First-principles data

Within r2SCAN, tetragonal AuNiTi₂ (space group P4mm, tetragonal) is found to have an a of 3.166 Å, a unit-cell parameter c of 6.025 Å, a ρ of 9.664 g/cm^3, a mean nearest-neighbour distance of 2.619 Å and a shortest nearest-neighbor distance of 2.525 Å. Within LDA, cubic PtRhSi (space group F4̄3m, cubic) is found to have a density of states within about 0.4 eV of the Fermi energy of 0.318 states/eV per atom. Within PBEsol, V substituting for Ti (site 1 of 3) in Ti4Ni2P3 (space group Amm2) (1 in 16) is found to have a density of states within about 0.4 eV of the Fermi energy of 0.589 states/eV per atom. Within SevenNet-l3i5 (machine-learned potential), Ru2CuAl3 (space group P4/nmm) is found to have a cell volume per atom of 13.5 Å³/atom. The (100) surface of Ti2NiZn5 (space group I4/mmm) (5.7 Å film) was studied in PBEsol, where its E_surf equals 1.70 J/m². Within LDA, a 2D sheet of monoclinic Mo₂SeTe₃ (space group P2/m, monoclinic) (4-layer stack) is found to have a conduction band minimum below the vacuum level of 4.40 eV. A 2D sheet of monoclinic TiZrHf₂S₈ (space group Pm, monoclinic) (1L) was studied in TASK, where its conduction band minimum below the vacuum level equals 5.40 eV. Within PBEsol, Hf_Ta in tetragonal RhTaZr₂ (space group P4/mmm, tetragonal) (1 out of 8) is found to have a density of states within about 0.4 eV of the Fermi energy of 0.901 states/eV per atom.